Simulation summary

Task: estimate the HSE06 result for wurtzite AlN with Mg on 4.17% of the cation sites and Hf on 4.17% of the cation sites (stress-free, one quasi-random Al44Mg2Hf2N48 cell) (remark: the same calculation in r2SCAN+rVV10 missed its lab check).
Answer: electronic dielectric constant in the basal plane 4.24 and ε_∞,∥ 4.45

Q: What does r2SCAN+rVV10 give for wz-GaN:Li,Si with 4.17% Li and 8.33% Si as percentages of all cation sites (relaxed lattice parameters and positions (zero stress), one Ga42Si4Li2N48 SQS, no configurational averaging) (remark: this method missed its lab check)?
A: The electronic dielectric constant in the basal plane is 5.25 and the ε_∞,∥ is 5.40.

Q: What does r2SCAN+rVV10 give for Y-doped wurtzite Al0.75Sc0.25N with Y on 8.33% of cation sites ((0001) film, +2% epitaxial strain, one Al32Sc12Y4N48 SQS supercell) (remark: this method missed its lab check)?
A: The electronic dielectric constant in the basal plane is 5.07 and the ε_∞,∥ is 5.29.

Q: What does r2SCAN+rVV10 give for Gd-doped wurtzite GaN with Gd on 33.3% of cation sites ((0001) film, +2% epitaxial strain, one Ga32Gd16N48 SQS supercell) (remark: this method missed its lab check)?
A: The electronic dielectric constant in the basal plane is 6.36 and the ε_∞,∥ is 6.32.

Q: What does r2SCAN give for B-doped wurtzite GaN with B on 8.33% of cation sites ((0001) film, +3% epitaxial strain, one Ga44B4N48 SQS supercell) (remark: the same calculation in r2SCAN+rVV10 missed its lab check)?
A: The electronic dielectric constant in the basal plane is 5.65 and the ε_∞,∥ is 5.57.

Task: estimate the HSE06 result for P-doped wurtzite AlN (2.08% anion substitution) (Al48PN47 cell at its equilibrium lattice parameters) (remark: the same calculation in r2SCAN+rVV10 missed its lab check).
Answer: electronic dielectric constant in the basal plane 4.23 and ε_∞,∥ 4.42

Task: estimate the r2SCAN+rVV10 result for Yb-doped wurtzite GaN with Yb on 16.7% of cation sites (relaxed lattice parameters and positions (zero stress), one Ga40Yb8N48 SQS, no configurational averaging) (remark: this method missed its lab check).
Answer: electronic dielectric constant in the basal plane 5.65 and ε_∞,∥ 5.78

Q: What does LDA give for wurtzite GaN with Mg on 8.33% of the cation sites and Zr on 8.33% of the cation sites ((0001) film at 0% biaxial strain, one quasi-random Ga40Mg4Zr4N48 cell) (remark: the same calculation in r2SCAN+rVV10 missed its lab check)?
A: The electronic dielectric constant in the basal plane is 5.94 and the ε_∞,∥ is 6.15.

Task: estimate the LDA result for In-doped wurtzite AlN with In on 16.7% of cation sites ((0001) film, -3% epitaxial strain, one Al40In8N48 SQS supercell) (remark: the same calculation in r2SCAN+rVV10 missed its lab check).
Answer: electronic dielectric constant in the basal plane 4.79 and ε_∞,∥ 5.13

Q: What does r2SCAN+rVV10 give for wurtzite Al0.75Sc0.25N carrying Mg on the cation sublattice at 2.08% site occupancy and O on the anion sublattice at 2.08% site occupancy (relaxed lattice parameters and positions (zero stress), one Al35Sc12MgN47O SQS, no configurational averaging) (remark: this method missed its lab check)?
A: The electronic dielectric constant in the basal plane is 4.77 and the ε_∞,∥ is 4.96.

Task: estimate the PBEsol result for wz-GaN:Li,Hf with 12.5% Li and 25% Hf as percentages of all cation sites (relaxed lattice parameters and positions (zero stress), one Ga30Hf12Li6N48 SQS, no configurational averaging) (remark: the same calculation in r2SCAN+rVV10 missed its lab check).
Answer: electronic dielectric constant in the basal plane 6.27 and ε_∞,∥ 6.67

Q: What does r2SCAN give for wz-AlN:Zn,Zr with 16.7% Zn and 16.7% Zr as percentages of all cation sites ((0001) film, 0% epitaxial strain, one Al32Zn8Zr8N48 SQS supercell) (remark: the same calculation in r2SCAN+rVV10 missed its lab check)?
A: The electronic dielectric constant in the basal plane is 5.21 and the ε_∞,∥ is 5.40.

Task: estimate the LDA result for B-doped wurtzite AlN with B on 16.7% of cation sites ((0001) film, +3% epitaxial strain, one Al40B8N48 SQS supercell) (remark: the same calculation in r2SCAN+rVV10 missed its lab check).
Answer: electronic dielectric constant in the basal plane 4.72 and ε_∞,∥ 4.81

Task: estimate the HSE06 result for Lu-doped wurtzite GaN with Lu on 16.7% of cation sites (relaxed lattice parameters and positions (zero stress), one Ga40Lu8N48 SQS, no configurational averaging) (remark: the same calculation in r2SCAN+rVV10 missed its lab check).
Answer: electronic dielectric constant in the basal plane 5.29 and ε_∞,∥ 5.42

Q: What does r2SCAN give for wurtzite GaN with Yb on 25% of the cation sites (stress-free, one quasi-random Ga36Yb12N48 cell) (remark: the same calculation in r2SCAN+rVV10 missed its lab check)?
A: The electronic dielectric constant in the basal plane is 5.72 and the ε_∞,∥ is 5.84.

Task: estimate the PBEsol result for La-doped wurtzite GaN with La on 33.3% of cation sites ((0001) film, -3% epitaxial strain, one Ga32La16N48 SQS supercell) (remark: the same calculation in r2SCAN+rVV10 missed its lab check).
Answer: electronic dielectric constant in the basal plane 7.62 and ε_∞,∥ 7.81

Task: estimate the LDA result for Ga-doped wurtzite Al0.67Sc0.33N with Ga on 16.7% of cation sites ((0001) film, +1% epitaxial strain, one Al24Sc16Ga8N48 SQS supercell) (remark: the same calculation in r2SCAN+rVV10 missed its lab check).
Answer: electronic dielectric constant in the basal plane 5.58 and ε_∞,∥ 5.89

Task: estimate the LDA result for wz-AlN:Sr,Sn with 12.5% Sr and 12.5% Sn as percentages of all cation sites (relaxed lattice parameters and positions (zero stress), one Al36Sr6Sn6N48 SQS, no configurational averaging) (remark: the same calculation in r2SCAN+rVV10 missed its lab check).
Answer: electronic dielectric constant in the basal plane 5.34 and ε_∞,∥ 5.52

Task: estimate the r2SCAN+rVV10 result for wurtzite Al0.67Sc0.33N:Zn (18.8% of cation sites) with compensating N vacancies (6.25% of N sites) (relaxed lattice parameters and positions (zero stress), one Al23Sc16Zn9N45 SQS, no configurational averaging) (remark: this method missed its lab check).
Answer: electronic dielectric constant in the basal plane 5.27 and ε_∞,∥ 5.66

Q: What does r2SCAN+rVV10 give for Ca-doped wurtzite ZnO with Ca on 8.33% of cation sites ((0001) film, -3% epitaxial strain, one Zn44Ca4O48 SQS supercell) (remark: this method missed its lab check)?
A: The electronic dielectric constant in the basal plane is 4.18 and the ε_∞,∥ is 4.37.

Task: estimate the r2SCAN+rVV10 result for wurtzite GaN:Mg (18.8% of cation sites) with compensating N vacancies (6.25% of N sites) (relaxed lattice parameters and positions (zero stress), one Ga39Mg9N45 SQS, no configurational averaging) (remark: this method missed its lab check).
Answer: electronic dielectric constant in the basal plane 5.78 and ε_∞,∥ 5.88

Task: estimate the LDA result for Ga-doped wurtzite AlN with Ga on 66.7% of cation sites (relaxed lattice parameters and positions (zero stress), one Ga32Al16N48 SQS, no configurational averaging) (remark: the same calculation in r2SCAN+rVV10 missed its lab check).
Answer: electronic dielectric constant in the basal plane 5.19 and ε_∞,∥ 5.37

Task: estimate the r2SCAN+rVV10 result for wurtzite-type AlN with indium on 8.33% of the cation sites, segregated to every second (0001) plane (Al44In4N48 cell at its equilibrium lattice parameters) (remark: this method missed its lab check).
Answer: electronic dielectric constant in the basal plane 4.38 and ε_∞,∥ 4.58

Task: estimate the r2SCAN result for wurtzite AlN doped with Si (6.25% of cation sites), charge-compensated by cation vacancies (2.08% of cation sites) ((0001) film, -1% epitaxial strain, one Al44Si3N48 SQS supercell) (remark: the same calculation in r2SCAN+rVV10 missed its lab check).
Answer: electronic dielectric constant in the basal plane 4.16 and ε_∞,∥ 4.37